DFT results

Formula; Symmetry; Theory; Remark; Result
lanthanum aluminum sulfide (La6Al3S14); P3; DFT (r2SCAN); -; "average volume of lanthanum atoms by Bader partitioning 20.7 Å³; average volume of aluminum atoms by Bader partitioning 4.9 Å³; average volume of sulfur atoms by Bader partitioning 28.7 Å³"
actinium cadmium phosphide (AcCd3P3); P63/mmc; r²SCAN+rVV10 shifted to the HSE06 gap; -; "long-wavelength refractive index 3.22; high-frequency relative permittivity 10.4; RI at 589 nm 3.80; long-wavelength birefringence 0.133; optical anisotropy Δn (589 nm) 0.080; threshold energy for direct absorption of 1 per micrometer 1.71 eV"
sodium lead vanadium oxide (NaPbVO5); C2/c; DFT (r2SCAN); -; E_f -1.91 eV per atom
Mg-Mn-Rh compound Mg2MnRh3; Cmmm; DFT (r2SCAN); metallic, and in good metals electrons carry most of the heat; "ratio of bulk modulus to shear modulus 1.86; P-wave velocity VP 5.53 km/s; shear sound velocity 3.09 km/s; vm 3.44 km/s; Debye temperature (ΘD) 421 K; minimum phonon thermal conductivity 1.1 W/m-K"
C14H14CdN2O5; P-1; r²SCAN+rVV10; -; energy separation ΔE to the next valence band 0.00 eV
platinum ruthenium oxide (PtRu2O6); P-3m1; r²SCAN shifted to the HSE06 gap; -; "calculated onset energy in excess of the band gap Eg 0.00 eV; threshold energy for direct absorption of 10 per micrometer 1.58 eV; direct-transition absorption coefficient α(589 nm) 28 per μm; maximum theoretical PV efficiency for a 0.5-micrometer-thick absorber (direct absorption only) 33.1 %"
MgScGaS4; Pnma; DFT (r2SCAN); -; K0 65 GPa
Hf-Nb-Rh compound HfNbRh6; P4/mmm; DFT (r2SCAN); -; "plasma energy 5.51 eV; root-mean-square Fermi velocity 5.54 ×10⁵ m/s; bulk resistivity × electron mean free path 9.65 ×10⁻¹⁶ Ω m²; ωp,min 5.03 eV; max. plasma freq. 5.74 eV; ρλ product along the best axis 9.09 ×10⁻¹⁶ Ω m²"
titanium telluride (Ti2Te3); C2/m; DFT (r2SCAN); -; E_f -0.83 eV per atom
sodium rhodium hydride (Na3RhH6); Pnma; DFT (r2SCAN); -; "number of electrons in occupied 4d states per Rh atom 8.4; Rh 4d-band center vs. VBM (occupied states) -0.92 eV; number of electrons in occupied 1s states per H atom 1.3; H 1s-band center vs. VBM (occupied states) -1.89 eV"
Br1 Cl1 H1 Y1; R3m; hybrid DFT (HSE06); -; calculated electronic band gap 4.99 eV
yttrium nickel germanide (Y3Ni4Ge4); Immm; DFT (r2SCAN); -; "ε2^inter(0.5 eV) 81; ε2^inter(0.75 eV) 52; ε2^inter(1 eV) 24; ε2^inter(1.25 eV) 18; ε2^inter(1.5 eV) 13; ε2^inter(2 eV) 12"